Q: What does PBEsol give for a single Mn adatom on Ti(0001) (remark: the program warned about an electronic state; functionals disagree on its spin)?
A: The nearest Ti neighbor distance in the transition-state geometry of the most favorable hop is 2.56 Å, the adatom height at the transition state of the easiest hop, relative to the clean surface's outermost atom is 1.91 Å and the unsigned Hirshfeld spin moment of the adatom in the transition state for the easiest hop is 3.85 μB.

Task: estimate the LAK on r2SCAN geometries result for a Ga atom (with a share of the trapped electrons; neighbours O at 1.88, 1.89 and 1.96 Å; nearest metal Ga at 2.39 Å; 1.73 Å from the defect) at an O vacancy with one H 3.7 Å away (charge -1; as H on metal; the missing O was bonded to 1 Ga and 3 Zn; the metals nearest to the vacant site are Ga at 1.3 Å, Ga at 1.7 Å, Zn at 2.3 Å, Zn at 3.3 Å and Zn at 3.4 Å) in amorphous InGaZnO_x (In/Ga/Zn molar ratio 1/3/6) (remark: such values missed their lab check; a learned potential made the glass; metals trap two of the electrons, and in HSE06 such forms are almost never as stable as charge +1).
Answer: nuclear quadrupole coupling constant C_Q of ⁷¹Ga -28.5 MHz and electric-field-gradient (EFG) asymmetry η 0.33

Q: What does PBEsol give for B interfacial diffusion along the coincidence boundary between Rh(111) and 3C-SiC(111) terminated by Si (periodic interface cell with 4:3 surface cells, 30° between the lattices, SiC strain 0.7% × 0.7%) (remark: the same calculation in r2SCAN missed its lab check; an idealized interface)?
A: The activation energy for diffusion along [1̄01] (including any defect formation energy) is 1.63 eV, the activation energy for diffusion along [12̄1] (including any defect formation energy) is 1.63 eV, the activation energy difference relative to bulk diffusion, along the easiest direction is -0.68 eV and the effective boundary activation energy with segregation, Qgb + E_seg, minus the bulk activation energy (lowest-Q direction) is -0.95 eV.

Q: What does r2SCAN+rVV10 give for Ca:Hf₀.₂₅Zr₀.₇₅O₂ in the antipolar Pbca phase, 3.12 cation% Ca, with compensating V_O on 1.56% of O sites (no applied stress, one SQS realization with cell contents Zr₂₄Hf₇CaO₆₃) (remark: not checked against measurements)?
A: The shortest lattice parameter of the pseudocubic cell is 5.027 Å, the middle pseudocubic lattice parameter is 5.097 Å and the largest pseudocubic lattice parameter is 5.256 Å.

Q: What does LDA on r2SCAN+rVV10 geometries give for a zero-bias MIM junction of FE HfO₂(111) (Pca2_1) with Ru(0001) on both sides (8-cation-plane film, Ru (hcp) strained to match, abrupt contacts, single-domain state, P vs. cubic fluorite) (remark: not checked against measurements)?
A: The normal component of the electric field within the film (negative if directed against the polarisation) is 1.0 MV/cm.

Q: What does r2SCAN give for a Zn atom (bonded to 4 O; 2.93 Å from the defect) at interstitial H (charge -1; as H on metal; nearest metals Ga at 1.5 Å, Ga at 2.6 Å, Zn at 2.9 Å, Zn at 3.0 Å and Ga at 3.1 Å) in gallium zinc oxide (amorphous, 1 Ga per 2 Zn) (remark: not checked against measurements; a learned potential made the glass; usually not the lowest form at this charge; includes a lasting rearrangement of the glass; without the cell's charged background, about 0.2 eV higher per unit of positive charge; with the core hole its sign may differ)?
A: The initial-state Zn 1s core-level binding energy shift relative to the Zn average in the defect-free film is -0.26 eV and the initial-state Zn 1s core-level binding energy shift relative to the same atom in the defect-free structure is -0.54 eV.

Q: What does RPBE//rev-vdW-DF2 give for Ru(cymene)(chd) adsorbed on Ru(10-15) precovered with 5.9 NH per nm² (1.69 nm² cell, chd: 1,3-cyclohexadiene, cymene: p-cymene) (remark: the same calculation in rev-vdW-DF2 missed its lab check on clean surfaces; the layer rearranges into a higher form than its reference, and a lower one may exist; an adsorbate's ring lies on the surface, and has nearly left its metal; an adsorbed state may be short-lived; the search may have missed a lower arrangement of the layer)?
A: The adsorption energy E_ads (negative = bound) is 1.82 eV and the shift in adsorption energy vs. the clean surface (positive if weaker) is 3.87 eV.

Q: What does rev-vdW-DF2 give for the band of the rock of CH3 bonded to Si (the 2nd highest in wavenumber of 3 such; one mode per cell) at the reacting site after the step N-H* + SiMe3Cl → N-SiMe2Cl* + CH4 on β-Si3N4(0001) with 6.0 NH2 and 6.0 NH per nm² (1.5 nm² cell) (remark: not checked against measurements; the product may have lower forms)?
A: The out-of-plane IR intensity per cell is 1.8 km/mol.

Q: What does PBEsol give for randomly placed Zn atoms on Al sites in NiAl [Pm-3m] (6.1 per 100 lattice sites, or 12% of the Al sites)?
A: The r.m.s. atomic displacement √⟨u²⟩ relative to the lattice sites is 0.02 Å and the ε_max, largest principal strain against the volume-matched perfect crystal, in any cell, ±2 pp is 0.2 %.

Q: What does r2SCAN on HSE06 geometries give for B on the N site (B_N) in hexagonal boron nitride (at the measured lattice, charge +1, spin 1/2, about C1 symmetry, nucleus: B with 2 N at 1.44 to 1.45 Å and 1 B at 1.69 Å, 1.69 Å from the atom with the most spin) (remark: the state is in doubt; in a test radical the isotropic part was over 25% off the all-electron value)?
A: The a_iso(¹¹B) is -9.57 MHz and the dipolar hyperfine coupling T of ¹¹B (A∥ = a_iso + 2T) is 2.54 MHz.

Q: What does r2SCAN with HSE06 band edges give for a Pt interstitial defect (Ptᵢ) in monoclinic tungsten trioxide [#14] (dopant-favourable growth limit, μ_Pt − μ_Pt(elemental) = 0 eV) (remark: a lower state may be missing; an unsure finite-size correction; not checked against measurements)?
A: The E_f(q = +6, EF = E_VBM) is -7.51 eV and the E_f(q = +5, EF = E_VBM) is -7.05 eV.

Q: What does LAK with a full core hole on r2SCAN geometries give for an O atom (neighbours Ga at 1.81 Å (which has 4 O), Ga at 1.86 Å (4 O), In at 2.12 Å (6 O); 2.06 Å from the defect) at an O vacancy (charge +2; the missing O was bonded to 1 In and 2 Ga; nearest metals Ga at 2.3 Å, Ga at 2.4 Å, In at 2.6 Å, Zn at 2.8 Å and Ga at 3.1 Å) in amorphous In-Ga-Zn oxide (In:Ga:Zn = 2:3:1) (remark: such values missed their lab check; a learned potential made the glass; includes a lasting rearrangement of the glass)?
A: The O K-edge XANES onset shift (same atom, with defect minus without) is 0.31 eV and the E_centroid(with defect) − E_centroid(without defect) for the same atom's O K-edge absorption is -0.20 eV.